* O2 molecule at an interstitial site in amorphous InGaZnO with an In:Ga:Zn ratio of 1:2:1, site next to a void, relaxing at q = 0 to triplet O2 with no O–metal bonds: DD-PBE0 (remark: a learned potential made the glass; not checked against measurements, and a related check on crystals missed; one site in one model) effective Hubbard correlation energy U of the defect 0.31 eV
* O2 molecule at an interstitial site in amorphous InGaZnO with an In:Ga:Zn ratio of 2:1:3, averaged over sites neighbouring voids: DFT-HSE06 (remark: a learned potential made the glass; not checked against measurements, and a related check on crystals missed) effective Hubbard correlation energy U of the defect 0.14 eV
* O interstitial in amorphous In2O3, at a site where it rests at charge 0 as a peroxide ion, with O bonded to In at 2.24 Å, In at 2.37 Å, In at 2.47 Å, and O bonded to In at 2.28 Å, In at 2.29 Å, In at 2.31 Å: DD-PBE0 (remark: a learned potential made the glass; not checked against measurements, and a related check on crystals missed; a single hole may be bound too weakly; one site in one model) effective Hubbard correlation energy U of the defect -0.63 eV
* interstitial O in non-crystalline Ga-Zn oxide of metal ratio Ga:Zn = 1:2, where the defect of charge 0 is a peroxide species, first O coordinated to Ga at 1.95 Å and Zn at 2.07 and 2.25 Å, second to Zn at 2.07 and 2.09 Å: HSE06 (relaxed in HSE06) (remark: a learned potential made the glass; not checked against measurements, and a related check on crystals missed; one site in one model) effective Hubbard correlation energy U of the defect -0.23 eV
* N on O's site in amorphous Ga2O3, at an O site originally bonded to Ga at 1.86 Å, Ga at 1.94 Å, Ga at 2.05 Å, Ga at 2.08 Å: HSE06 (relaxed in HSE06) (remark: a learned potential made the glass; not checked against measurements, and a related check on crystals missed; one site in one model) effective Hubbard correlation energy U of the defect -0.54 eV
* O2 molecule at an interstitial site in amorphous InGaZnO with an In:Ga:Zn ratio of 4:1:1, site bordering a void, geometry at charge 0: spin-triplet O2, one O without metal bonds, the other with d(O–In) = 2.59 Å: HSE06 (relaxed in HSE06) (remark: a learned potential made the glass; not checked against measurements, and a related check on crystals missed; one site in one model) effective Hubbard correlation energy U of the defect 0.55 eV
* O vacancy near the interface of ZrO2 on SiO2 on Si(001), Si-coordinated site (CN = 2) in a-SiO2, d = 2.2 Å from interface 1, upper Si(001) face in contact with SiO2: DFT-r2SCAN (remark: one site in one model; not converged with the cell's size; the same calculation in HSE06 missed its lab check) defect effective U parameter centered on charge state +1 0.02 eV
* oxygen vacancy (V_O) close to the interface between amorphous HfO2 and amorphous InGaZn4O7, 3.1 Å deep in the a-HfO2 layer measured from interface 2, bonded to 3 Hf and 1 Zn: TASK (remark: one site in one model; a nearby site is lower; a lower state of another sort isn't counted; not converged with the cell's size; a lower structure may be missing; the same calculation in HSE06 missed its lab check) defect effective U parameter centered on charge state +1 -0.70 eV
* a Si vacancy near the interface of SiO2 on Si(001) (model 3), 8.8 Å into the Si from interface 2, at a site bonded to 4 Si: DFT-HSE06 (remark: one site in one model; this method missed its lab check) defect effective U parameter centered on charge state +1 0.20 eV
* a Si vacancy near the interface of pseudomorphic Si0.75Ge0.25 on Si(001), 2.0 Å into the Si from interface 1, at a site bonded to 4 Si: DFT-HSE06 (remark: one site in one model; a nearby site is lower; a lower state of another sort isn't counted; this method missed its lab check) defect effective U parameter centered on charge state +1 0.12 eV, defect effective U parameter centered on charge state 0 0.57 eV, defect effective U parameter centered on charge state -1 0.16 eV
* substitutional nitrogen impurity (N_O) in an amorphous oxide of In and Zn in the atomic ratio 2:1, site: O, original first shell: 3 In at 2.09/2.22/2.25 Å + 1 Zn at 2.47 Å: DFT-r2SCAN (remark: a learned potential made the glass; not checked against measurements, and a related check on crystals missed; a single hole may be bound too weakly; one site in one model; includes a lasting rearrangement of the glass) effective Hubbard correlation energy U of the defect -1.61 eV
* interstitial H atom near the interface of a Si4O5N2 layer on Si(001), 0.5 Å into Si from interface 2, 1 N bond(s) at q = +1, 1 Si bond(s) at q = -1: HISS (remark: one site in one model; its depth differs with its charge; the same calculation in HSE06 missed its lab check) defect effective U parameter centered on charge state 0 -0.72 eV
* holes self-trapped as a peroxide in the +2 charge state in amorphous gallium zinc oxide (Ga:Zn atomic ratio 2:1), in the few-Å vicinity of a VBM O atom, initially threefold coordinated (Ga 1.82 Å, Zn 1.90 Å, Zn 1.94 Å): DFT-HSE06 (remark: a learned potential made the glass; not checked against measurements, and a related check on crystals missed; a single hole may be bound too weakly; one site in one model; a lower form of another sort isn't counted) effective Hubbard correlation energy U of the defect -1.33 eV
* O vacancy near the interface of SiO2 on Si0.75Ge0.25(110) strained to Si, distance to interface 2 = 0.6 Å, in a-SiO2, Si coordination number 2: DFT-r2SCAN (remark: one site in one model; not converged with the cell's size; the same calculation in HSE06 missed its lab check) defect effective U parameter centered on charge state +1 -2.63 eV
* interstitial O in amorphous In-Zn oxide (In:Zn = 1:5), at a site where it rests at charge 0 as a peroxide ion, with O bonded to In at 2.16 Å, In at 2.21 Å, and O bonded to Zn at 1.97 Å, Zn at 2.00 Å: DFT-r2SCAN (remark: a learned potential made the glass; not checked against measurements, and a related check on crystals missed; a single hole may be bound too weakly; one site in one model; a lower form of another sort isn't counted) effective Hubbard correlation energy U of the defect -0.25 eV
* interstitial O in non-crystalline In-Ga oxide of metal ratio In:Ga = 1:1, at a site where it rests at charge 0 as a peroxide ion, with O bonded to Ga at 1.89 Å, In at 2.21 Å, and O bonded to In at 2.15 Å, Ga at 2.27 Å, In at 2.37 Å: DFT-r2SCAN (remark: a learned potential made the glass; not checked against measurements, and a related check on crystals missed; a single hole may be bound too weakly; one site in one model) effective Hubbard correlation energy U of the defect -0.03 eV
* interstitial O in non-crystalline In-Ga oxide of metal ratio In:Ga = 2:1, at a site where it rests at charge 0 as a peroxide ion, with O bonded to Ga at 2.02 Å, Ga at 2.02 Å, In at 2.30 Å, and O bonded to In at 2.20 Å, In at 2.21 Å: DFT-HSE06 (remark: a learned potential made the glass; not checked against measurements, and a related check on crystals missed; a single hole may be bound too weakly; one site in one model) effective Hubbard correlation energy U of the defect -0.89 eV
* interstitial O in amorphous In-Ga-Zn oxide (In:Ga:Zn = 3:1:1), at a site where it rests at charge 0 as a peroxide ion, with O bonded to Ga at 2.08 Å, In at 2.11 Å, and O bonded to In at 2.18 Å, In at 2.24 Å, In at 2.43 Å: DD-PBE0 (remark: a learned potential made the glass; not checked against measurements, and a related check on crystals missed; a single hole may be bound too weakly; one site in one model; a lower form of another sort isn't counted) effective Hubbard correlation energy U of the defect -0.49 eV
* near-interfacial H_i defect in a heterostructure of HfO2/SiO2 on Si0.75Ge0.25(001) epitaxially strained to Si, 0.6 Å into the amorphous SiO2 from interface 4, the lower (001) face of Si0.75Ge0.25 against SiO2, bonded to 2 Si at charge +1, bonded to 1 Si at charge -1: TASK (remark: one site in one model; a lower state of another sort isn't counted; its depth differs with its charge; the same calculation in HSE06 missed its lab check) defect effective U parameter centered on charge state 0 1.26 eV
* interstitial O in amorphous In-Ga-Zn oxide (In:Ga:Zn = 1:1:4), at a site where it rests at charge 0 as a peroxide ion, with O bonded to Zn at 1.94 Å, Zn at 1.94 Å, In at 2.54 Å, and O bonded to In at 2.12 Å, Zn at 2.21 Å: DD-PBE0 (remark: a learned potential made the glass; not checked against measurements, and a related check on crystals missed; a single hole may be bound too weakly; one site in one model; a lower form of another sort isn't counted) effective Hubbard correlation energy U of the defect -0.98 eV
* Al dangling bond bonded to three N, close to the interface of Si3N4 on polar Al0.25Ga0.75N faces, 0.7 Å from interface 1 on the Al0.25Ga0.75N side, metal-face Al0.25Ga0.75N(0001) in contact with Si3N4: DFT-HSE06 (remark: one site in one model; this method failed its lab check on Si and SiC) defect effective U parameter centered on charge state 0 0.81 eV
* peroxide center from intrinsic hole trapping (q = +2) in amorphous indium-gallium-zinc oxide with a metal atom ratio of 2:1:2, on atoms within a few angstroms of one oxygen site at the valence band top, originally bonded to indium at 2.02 and 2.08 Å and zinc at 2.14 Å: HISS (remark: a learned potential made the glass; not checked against measurements, and a related check on crystals missed; a single hole may be bound too weakly; one site in one model; includes a lasting rearrangement of the glass) effective Hubbard correlation energy U of the defect -1.20 eV
* O vacancy near the interface of m-HfO2(001) on a-SiO2, interface 2, 0.8 Å deep in monoclinic HfO2, 2 bonds to Hf: TASK (remark: one site in one model; the same calculation in HSE06 missed its lab check) defect effective U parameter centered on charge state +1 0.59 eV, defect effective U parameter centered on charge state 0 1.24 eV, defect effective U parameter centered on charge state -1 0.50 eV
* substitutional nitrogen impurity (N_O) in low-density (5.24 g cm⁻³) amorphous InGaZnO4, at the oxygen site bound to gallium at 1.84 and 1.84 Å and to zinc at 2.04 Å before defect formation: DFT-r2SCAN (remark: a learned potential made the glass; not checked against measurements, and a related check on crystals missed; a single hole may be bound too weakly; one site in one model) effective Hubbard correlation energy U of the defect 0.71 eV